DFT results

At the DFT-PBEsol level, ordered Sn0.375Si0.625 (Cmm2) (uniaxial [100] strain of -1%) shows a lattice parameter along the a axis of 8.104 Å, a length of lattice vector b of 8.283 Å, a c-axis lattice parameter of 5.898 Å, a density of 4.166 g/cm^3, a mean nearest-neighbour distance of 2.467 Å and a shortest bond length from Si to its first coordination sphere of 2.404 Å.
According to MACE-MPA-0 (machine-learned potential), Cd2ZnTe3 (P63mc) has an average volume per atom of 34.4 Å^3/atom.
At the DFT-HSE06 level, a 2D sheet of Tl2Ga2SSe3 shows a theoretical direct band gap of 1.708 eV.
According to DFT-r2SCAN, TaNb3TiN5 (R3m) (at 4 GPa) has a theoretical bandgap of 0.00 eV.
According to PBE+U, K2Fe3PdO6 (R-3m) has a lattice parameter along the a axis of 6.126 Å and a c-axis lattice parameter of 18.83 Å.
At the HSE06@PBE level, ordered Sn0.25Si0.75O2 (C2/m) shows a theoretical bandgap of 5.37 eV.
At the SCAN level, K2PtF4 (I4/mmm) (remark: doubtful: it includes the strain energy of another functional's geometry) shows a heat of formation of -2.10 eV atom⁻¹.
At the DFT-PBE level, L21 Rh2CuSn shows an elastic stiffness c44 of 98.19 GPa, a ħω_p (directional average) of 4.850 eV, a direction-averaged ρλ of 13.76 10⁻¹⁶ Ω m², a Hill-averaged Poisson ratio of 0.339, a longitudinal wave speed cL in a polycrystal of 4.972 km s⁻¹ and a polycrystalline shear wave velocity of 2.454 km s⁻¹.
At the DFT-PBE level, Li2CaGeO4 (I-42m) (biaxial ε∥ = -1.5%, (001) plane) shows a direction-averaged hole mass mh (harmonic mean) of 1.821 m_0, an E_strain of 2.188 meV/atom and a direction-averaged in-plane stress σip (positive for tension) of -1.912 GPa.
According to DFT-PBE, CdSiN2 (R3m) has a density of 5.601 g/cm^3, a mean nearest-neighbour distance of 1.847 Å, a lattice parameter along the a axis of 3.168 Å, a c-axis lattice parameter of 17.25 Å and a ⟨dNN⟩ (Cd site, 4-fold coordination) of 2.198 Å.
At the PET-OMat-S+D3(BJ) (machine-learned potential) level, Li8PbO6 (R-3) (remark: without LO-TO splitting) shows an ω_max(Γ) of 639 cm-1.
At the DFT-PBEsol level, BiCoS3 (P4mm) (uniaxial [001] strain of +1%) shows a lattice parameter along the a axis of 4.043 Å, a density of 6.231 g/cm^3, a mean nearest-neighbour distance of 2.302 Å, a shortest bond length from Bi to its first coordination sphere of 2.821 Å, a maximum first-shell bond length around bismuth of 3.024 Å and a mean transverse normal strain of -0.441 %.
At the PBEsol+D3 level, Ag3Cu3Sn2 (Pm) (+0.8% uniaxial strain along [001]) shows a DOS near EF (about ±0.4 eV) of 0.259 states/eV per atom.
According to DFT-PBE, TiSiO4 (Cmmm) (biaxial ε∥ = +1.6%, (001) plane) has a maximum first-shell bond length around titanium of 2.064 Å and a (001) out-of-plane strain of -0.841 %.
At the DFT-r2SCAN level, forsterite (Mg2SiO4) (Pnma) (at 2.5 GPa) shows a direction-averaged hole mass mh (harmonic mean) of 2.109 m_0.
At the SCAN level, Cu3GeTe (Pmmm) shows a DOS near EF (about ±0.2 eV) of 0.547 states/eV per atom.